Cu4 Rh1 Ti1 (space group #216)
functional: PET-OMAD-S (machine-learned potential)
Voigt–Reuss–Hill shear modulus: 64.47 GPa
modulus of elasticity (Hill average): 172.8 GPa
elastic constant C<sub>11</sub>: 277.9 GPa
elastic constant C<sub>12</sub>: 131.2 GPa
elastic constant C<sub>44</sub>: 59.14 GPa
Poisson's ratio (Hill): 0.340

In1 La1 N3 Sc1 (space group #10)
functional: MACE-MPA-0 (machine-learned potential)
Voigt–Reuss–Hill shear modulus: 65.27 GPa
modulus of elasticity (Hill average): 168.4 GPa
Poisson's ratio (Hill): 0.290
longitudinal wave speed c<sub>L</sub> in a polycrystal: 5.812 km/s
aggregate shear-wave velocity V<sub>S</sub>: 3.160 km/s
Debye temperature Θ<sub>D</sub> from the average sound velocity: 431.1 K

Ni1 Si1 V2 (space group #123)
functional: SevenNet-l3i5 (machine-learned potential)
remark: doubtful: the cell is unstable against strain in DFT
Voigt–Reuss–Hill shear modulus: 59.80 GPa
modulus of elasticity (Hill average): 163.3 GPa
elastic constant C<sub>11</sub>: 242.2 GPa
elastic constant C<sub>12</sub>: 198.3 GPa
elastic constant C<sub>13</sub>: 158.5 GPa
elastic constant C<sub>33</sub>: 306.0 GPa

NaSrSCl (space group R3m)
functional: PBEsol
Voigt–Reuss–Hill shear modulus: 14.81 GPa
modulus of elasticity (Hill average): 37.70 GPa
elastic constant C<sub>11</sub>: 59.42 GPa
elastic constant C<sub>12</sub>: 19.96 GPa
elastic constant C<sub>13</sub>: 16.09 GPa

O6 Sc2 Sr1 Ti1 (space group #164)
functional: PBEsol
Voigt–Reuss–Hill shear modulus: 40.54 GPa
modulus of elasticity (Hill average): 111.6 GPa
elastic constant C<sub>11</sub>: 190.8 GPa
elastic constant C<sub>12</sub>: 119.4 GPa
elastic constant C<sub>13</sub>: 124.1 GPa

ordered Ba<sub>0.5</sub>Sr<sub>0.5</sub>W<sub>0.5</sub>Mo<sub>0.5</sub>O<sub>4</sub> (space group #82)
functional: PET-OMat-S (machine-learned potential)
Voigt–Reuss–Hill shear modulus: 25.11 GPa
modulus of elasticity (Hill average): 65.78 GPa
elastic constant C<sub>11</sub>: 94.97 GPa
elastic constant C<sub>12</sub>: 50.78 GPa
elastic constant C<sub>13</sub>: 38.14 GPa
elastic constant C<sub>33</sub>: 79.67 GPa

MgMnSn (space group P4/nmm)
functional: PET-OMat-S (machine-learned potential)
Voigt–Reuss–Hill shear modulus: 18.43 GPa
modulus of elasticity (Hill average): 47.59 GPa
elastic constant C<sub>11</sub>: 65.31 GPa
elastic constant C<sub>12</sub>: 15.73 GPa
elastic constant C<sub>13</sub>: 23.25 GPa
elastic constant C<sub>33</sub>: 94.09 GPa

Pb1 Sr4 Te5 (space group #87)
functional: MACE-MPA-0 (machine-learned potential)
Voigt–Reuss–Hill shear modulus: 21.85 GPa
modulus of elasticity (Hill average): 54.45 GPa
elastic constant C<sub>11</sub>: 76.60 GPa
elastic constant C<sub>12</sub>: 18.94 GPa
elastic constant C<sub>13</sub>: 12.04 GPa
elastic constant C<sub>33</sub>: 82.49 GPa

Cu3 Ga2 O6 Sc1 (space group #164)
functional: PBEsol
Voigt–Reuss–Hill shear modulus: 54.51 GPa
modulus of elasticity (Hill average): 146.7 GPa
elastic constant C<sub>11</sub>: 223.4 GPa
elastic constant C<sub>12</sub>: 82.99 GPa
elastic constant C<sub>13</sub>: 109.6 GPa

Cu1 La1 Sr2 (space group #99)
functional: PET-OMat-S (machine-learned potential)
Voigt–Reuss–Hill shear modulus: 11.26 GPa
modulus of elasticity (Hill average): 28.63 GPa
elastic constant C<sub>11</sub>: 44.04 GPa
elastic constant C<sub>12</sub>: 8.47 GPa
elastic constant C<sub>13</sub>: 12.34 GPa
elastic constant C<sub>33</sub>: 34.30 GPa

Ge1 Li1 Rh1 Zr1 (space group #216)
functional: PET-OMAD-S (machine-learned potential)
Voigt–Reuss–Hill shear modulus: 55.81 GPa
modulus of elasticity (Hill average): 147.8 GPa
elastic constant C<sub>11</sub>: 179.8 GPa
elastic constant C<sub>12</sub>: 120.6 GPa
elastic constant C<sub>44</sub>: 85.26 GPa
Poisson's ratio (Hill): 0.324

gallium orthoniobate (space group #109)
functional: PET-MAD-S 1.6 (machine-learned potential)
Voigt–Reuss–Hill shear modulus: 97.11 GPa
modulus of elasticity (Hill average): 253.1 GPa
elastic constant C<sub>11</sub>: 404.9 GPa
elastic constant C<sub>12</sub>: 53.44 GPa
elastic constant C<sub>13</sub>: 157.8 GPa
elastic constant C<sub>33</sub>: 395.3 GPa

Ag2 Hg1 S2 Se2 Si1 (space group #42)
functional: PET-OMAD-S (machine-learned potential)
Voigt–Reuss–Hill shear modulus: 16.03 GPa
modulus of elasticity (Hill average): 44.06 GPa
Poisson's ratio (Hill): 0.374
longitudinal wave speed c<sub>L</sub> in a polycrystal: 3.672 km/s
aggregate shear-wave velocity V<sub>S</sub>: 1.645 km/s
Debye temperature Θ<sub>D</sub> from the average sound velocity: 193.3 K

Y2Ir2In (space group Immm)
functional: PET-OMat-S (machine-learned potential)
Voigt–Reuss–Hill shear modulus: 34.17 GPa
modulus of elasticity (Hill average): 92.99 GPa
Poisson's ratio (Hill): 0.360
longitudinal wave speed c<sub>L</sub> in a polycrystal: 3.890 km/s
aggregate shear-wave velocity V<sub>S</sub>: 1.817 km/s
Debye temperature Θ<sub>D</sub> from the average sound velocity: 218.3 K

In3 N6 Sc2 Y1 (space group #12)
functional: PBEsol
Voigt–Reuss–Hill shear modulus: 100.3 GPa
modulus of elasticity (Hill average): 254.7 GPa
Poisson's ratio (Hill): 0.270
longitudinal wave speed c<sub>L</sub> in a polycrystal: 6.848 km/s
aggregate shear-wave velocity V<sub>S</sub>: 3.843 km/s

Hg5 Te7 Zn2 (space group #119)
functional: PET-OMat-S (machine-learned potential)
Voigt–Reuss–Hill shear modulus: 15.71 GPa
modulus of elasticity (Hill average): 40.97 GPa
elastic constant C<sub>11</sub>: 60.45 GPa
elastic constant C<sub>12</sub>: 15.20 GPa
elastic constant C<sub>13</sub>: 28.85 GPa
elastic constant C<sub>33</sub>: 46.68 GPa

As2 Ba1 Be1 Sr1 (space group #36)
functional: PBEsol
Voigt–Reuss–Hill shear modulus: 24.84 GPa
modulus of elasticity (Hill average): 62.05 GPa
Poisson's ratio (Hill): 0.249
longitudinal wave speed c<sub>L</sub> in a polycrystal: 4.024 km/s
aggregate shear-wave velocity V<sub>S</sub>: 2.326 km/s
Debye temperature Θ<sub>D</sub> from the average sound velocity: 253.9 K

Cl1 F1 H4 Rb2 Zn2 (space group #139)
functional: rVV10
Voigt–Reuss–Hill shear modulus: 18.42 GPa
modulus of elasticity (Hill average): 48.32 GPa
elastic constant C<sub>11</sub>: 126.6 GPa
elastic constant C<sub>12</sub>: -0.61 GPa
elastic constant C<sub>13</sub>: 19.96 GPa
elastic constant C<sub>33</sub>: 63.98 GPa

In6AlAs7 (space group I-4m2)
functional: PBEsol
Voigt–Reuss–Hill shear modulus: 27.75 GPa
modulus of elasticity (Hill average): 71.73 GPa
elastic constant C<sub>11</sub>: 100.6 GPa
elastic constant C<sub>12</sub>: 27.54 GPa
elastic constant C<sub>13</sub>: 45.32 GPa
elastic constant C<sub>33</sub>: 80.57 GPa

Ti4S7Te (space group R3m)
functional: PET-MAD-S 1.6 (machine-learned potential)
Voigt–Reuss–Hill shear modulus: 25.81 GPa
modulus of elasticity (Hill average): 65.82 GPa
elastic constant C<sub>11</sub>: 76.84 GPa
elastic constant C<sub>12</sub>: 29.24 GPa
elastic constant C<sub>13</sub>: 32.52 GPa
elastic constant C<sub>33</sub>: 100.8 GPa

As2 B4 P1 Sb1 (space group #160)
functional: SevenNet-l3i5 (machine-learned potential)
Voigt–Reuss–Hill shear modulus: 66.80 GPa
modulus of elasticity (Hill average): 170.8 GPa
elastic constant C<sub>11</sub>: 226.8 GPa
elastic constant C<sub>12</sub>: 89.66 GPa
elastic constant C<sub>13</sub>: 70.72 GPa
elastic constant C<sub>33</sub>: 239.2 GPa

Al1 B3 N3 P1 (space group #160)
functional: GFN1-xTB (tight binding)
Voigt–Reuss–Hill shear modulus: 119.5 GPa
modulus of elasticity (Hill average): 300.6 GPa
elastic constant C<sub>11</sub>: 363.7 GPa
elastic constant C<sub>12</sub>: 116.5 GPa
elastic constant C<sub>13</sub>: 96.79 GPa

Ru1 Sn1 (space group #221)
functional: PET-OMAD-S (machine-learned potential)
Voigt–Reuss–Hill shear modulus: 72.74 GPa
modulus of elasticity (Hill average): 191.6 GPa
elastic constant C<sub>11</sub>: 288.1 GPa
elastic constant C<sub>12</sub>: 117.6 GPa
elastic constant C<sub>44</sub>: 65.44 GPa
Poisson's ratio (Hill): 0.317

ordered MnCo<sub>2</sub>In<sub>1.5</sub>Ga<sub>1.5</sub> (space group #139)
functional: SevenNet-l3i5 (machine-learned potential)
Voigt–Reuss–Hill shear modulus: 19.77 GPa
modulus of elasticity (Hill average): 55.79 GPa
highest Γ-point phonon frequency of the simulation cell: 209.1 cm^-1
alloy formation enthalpy from the P4/mmm parent compounds MnCo<sub>2</sub>Ga<sub>3</sub> and MnCo<sub>2</sub>In<sub>3</sub>: 59.28 meV/atom
Poisson's ratio (Hill): 0.411
longitudinal wave speed c<sub>L</sub> in a polycrystal: 3.916 km/s